Simulation summary

Formula  Space group  System  Functional  Remark  Result
zirconium oxide (ZrO₂)  P4₂/nmc, No. 137  (101) cleavage, tetragonal structure, cut between atomic planes 1.17 Å apart, O-terminated on both sides  r2SCAN+rVV10 on r2SCAN geometries  not checked against measurements  relaxed cleavage energy (sum over both faces, 1×1 cell) 2.97 J m⁻²; ideal work of separation W_sep to create two unrelaxed surfaces 3.22 J m⁻²; ideal cleavage strength (rigid separation, estimated at the opening where the r2SCAN stress peaks) 26.2 GPa
RuO2  P42/mnm  cleavage on the (110) plane, rutile-type structure, cut between atomic planes 0.70 Å apart, with O outermost on both sides  r2SCAN+rVV10 on r2SCAN geometries  not checked against measurements  relaxed cleavage energy (sum over both faces, 1×1 cell) 3.34 J m⁻²
Co  P6₃/mmc, No. 194  (01-12) cleavage, cleaved between atomic layers spaced 0.97 Å apart  PBEsol  not checked against measurements  relaxed cleavage energy (sum over both faces, 1×1 cell) 6.01 J m⁻²; ideal work of separation W_sep to create two unrelaxed surfaces 6.16 J m⁻²; theoretical cohesive strength for rigid-block separation 37.7 GPa; displacement jump at peak traction 0.6 Å; rigid W_sep per broken bond 0.55 eV
hafnium oxide (HfO₂)  Pca2₁, No. 29  (100) cleavage, polar orthorhombic structure, axes b < c < a, cut between atomic planes 0.17 Å apart, with O outermost on both sides  HSE06 on r2SCAN geometries  not checked against measurements; may depend on the slab's thickness; not fully relaxed  relaxed cleavage energy (sum over both faces, 1×1 cell) 3.10 J m⁻²
zinc selenide (ZnSe)  F-43m, No. 216  (111) cleavage, cut with steps, periodic cell with sides 8.02 and 8.02 Å and included angle 60°  r2SCAN+rVV10 on r2SCAN geometries  not checked against measurements; may depend on the slab's thickness  relaxed W_sep (two-surface total, lowest-energy r2SCAN geometry found) 1.447 J m⁻²
Cu  Fm-3m  cleavage through a sheet of Ru on Cu sites in the (111) plane, 9.04 Ru per nm² or 1 per 2 primitive cells of the plane, neutral cell, cut between atomic planes 2.06 Å apart  PBEsol on rescaled r2SCAN geometries  not checked against measurements  relaxed cleavage energy (sum over both faces) 3.67 J m⁻²
intermetallic Ni₂Al₃  P-3m1, No. 164  (11-20) cleavage, Ni2Al3-type, both surfaces terminated by Ni and Al, cut at an interlayer spacing of 2.00 Å  RPBE on rescaled r2SCAN geometries  not checked against measurements  relaxed cleavage energy (sum over both faces, 1×1 cell) 3.07 J m⁻²; ideal work of separation W_sep to create two unrelaxed surfaces 3.12 J m⁻²; ideal cleavage strength (rigid separation, estimated at the opening where the r2SCAN stress peaks) 22.0 GPa
strontium fluoride (SrF₂)  Fm-3m, No. 225  (110) cleavage, fluorite structure, stepped cleavage in a 4.09 Å × 11.58 Å in-plane supercell  r²SCAN  not checked against measurements  relaxed W_sep (two-surface total, lowest-energy r2SCAN geometry found) 1.182 J m⁻²